When interstitial iodine (I<sub>i</sub>) diffusion in tantalum(III) nitride (TaN) (P-6m2) (at rest I takes a site of N and pushes that atom out, at the highest saddle for diffusion within the (001) plane, I next to 4 N and 4 Ta, host N/Ta displaced off the lattice sites) is calculated with DFT (r2SCAN), the closest I-N contact is 2.19 angstrom, the closest I-Ta contact is 2.38 angstrom, the I offset from the closest perfect-lattice N position (a vacancy) is 1.11 angstrom and the distance from I to the nearest Ta vacancy is 1.2 angstrom.